Calculated properties

Q: What does r²SCAN give for monoclinic Nb₂WMo₆ (space group No. 12)?
A: The volume-specific absorption cross-section σ_abs/V of a small sphere in H₂O (400–700 nm) is 10 μm²/μm³ and the volume-specific absorption cross-section σ_abs/V of a small sphere in H₂O (700–1350 nm) is 3.8 μm²/μm³.

Q: What does r²SCAN give for orthorhombic CaNi₆Ga₆ (space group No. 71)?
A: The volume-specific absorption cross-section σ_abs/V of a small sphere in H₂O (400–700 nm) is 19 μm²/μm³ and the volume-specific absorption cross-section σ_abs/V of a small sphere in H₂O (700–1350 nm) is 3.8 μm²/μm³.

Q: What does r²SCAN give for trigonal TaRe₃Be₈ (space group No. 156)?
A: The volume-specific absorption cross-section σ_abs/V of a small sphere in H₂O (400–700 nm) is 11 μm²/μm³ and the volume-specific absorption cross-section σ_abs/V of a small sphere in H₂O (700–1350 nm) is 4.8 μm²/μm³.

Q: What does r²SCAN give for orthorhombic SrRh (space group No. 63)?
A: The volume-specific absorption cross-section σ_abs/V of a small sphere in H₂O (400–700 nm) is 14 μm²/μm³ and the volume-specific absorption cross-section σ_abs/V of a small sphere in H₂O (700–1350 nm) is 6.4 μm²/μm³.

Q: What does r²SCAN give for trigonal Pd₆S (space group No. 163)?
A: The volume-specific absorption cross-section σ_abs/V of a small sphere in H₂O (400–700 nm) is 17 μm²/μm³ and the volume-specific absorption cross-section σ_abs/V of a small sphere in H₂O (700–1350 nm) is 4.6 μm²/μm³.

Task: estimate the r²SCAN result for Ag4AuZn (space group Amm2).
Answer: volume-specific absorption cross-section σ_abs/V of a small sphere in H₂O (400–700 nm) 27 μm²/μm³ and volume-specific absorption cross-section σ_abs/V of a small sphere in H₂O (700–1350 nm) 1.4 μm²/μm³

Task: estimate the r²SCAN result for Ti5TaSn2 (space group P-4m2).
Answer: volume-specific absorption cross-section σ_abs/V of a small sphere in H₂O (400–700 nm) 15 μm²/μm³ and volume-specific absorption cross-section σ_abs/V of a small sphere in H₂O (700–1350 nm) 4.5 μm²/μm³

Task: estimate the r²SCAN result for orthorhombic La₃Ru (space group No. 63).
Answer: volume-specific absorption cross-section σ_abs/V of a small sphere in H₂O (400–700 nm) 15 μm²/μm³ and volume-specific absorption cross-section σ_abs/V of a small sphere in H₂O (700–1350 nm) 5.1 μm²/μm³

Q: What does r²SCAN give for orthorhombic BaRuZn₃ (space group No. 74)?
A: The volume-specific absorption cross-section σ_abs/V of a small sphere in H₂O (400–700 nm) is 24 μm²/μm³ and the volume-specific absorption cross-section σ_abs/V of a small sphere in H₂O (700–1350 nm) is 7.3 μm²/μm³.

Task: estimate the r²SCAN result for rhombohedral Au₅In (space group No. 155).
Answer: volume-specific absorption cross-section σ_abs/V of a small sphere in H₂O (400–700 nm) 26 μm²/μm³ and volume-specific absorption cross-section σ_abs/V of a small sphere in H₂O (700–1350 nm) 1.7 μm²/μm³

Task: estimate the r²SCAN result for orthorhombic Zr₂NiPt (space group No. 38).
Answer: volume-specific absorption cross-section σ_abs/V of a small sphere in H₂O (400–700 nm) 14 μm²/μm³ and volume-specific absorption cross-section σ_abs/V of a small sphere in H₂O (700–1350 nm) 5.1 μm²/μm³

Task: estimate the r²SCAN result for ErFe2Ge2 (space group I4/mmm).
Answer: volume-specific absorption cross-section σ_abs/V of a small sphere in H₂O (400–700 nm) 18 μm²/μm³ and volume-specific absorption cross-section σ_abs/V of a small sphere in H₂O (700–1350 nm) 5.6 μm²/μm³